First-principles data

## H-capped silicon (100)-(2×1) surface, one H on each atom of the dimers, reaction HfCp2Cl2 → Hf(C5H5)2Cl* + Cl* (opening one of the surface's Si-Si bonds; HfCp2Cl2 = dichlorobis(cyclopentadienyl)hafnium), supercell area of 1.18 nm²
optB88-vdW//r²SCAN+rVV10 results
remark: r2SCAN+rVV10 missed its lab check on barriers; a lower path may exist; the saddle may be that of another motion
transition-state energy relative to the adsorbed state: 2.10 eV
apparent barrier (transition state vs. separated reactants): 1.36 eV